{"compound": "third transition state in the aqueous cleavage of the Si-Si bond of Si(SiH3)(SnH3)(OH)-SiH3 (a cluster model of SiGeSn) by HF2⁻", "system": "3 further explicit waters, etchant at 1 mol/L, associative path; at this point: H transfer", "method": "ωB97M-V/SMD//B3LYP-D4", "q_IAO(central Si) [e]": 1.04, "partial charge on the leaving silicon from intrinsic atomic orbital analysis [e]": -0.15}
{"compound": "third transition state in the aqueous cleavage of the Si-Ge bond of Si(OH)-Ge at a corner of a ten-atom cage cut from silicon and capped with H, as on a (111) face, with Si elsewhere (a cluster model of SiGe) by F⁻", "system": "3 further explicit waters, etchant at 1 mol/L, associative path; at this point: H transfer", "method": "ωB97M-V/SMD//B3LYP-D4", "q_IAO(central Si) [e]": 1.15, "partial charge on the leaving germanium from intrinsic atomic orbital analysis [e]": -0.17}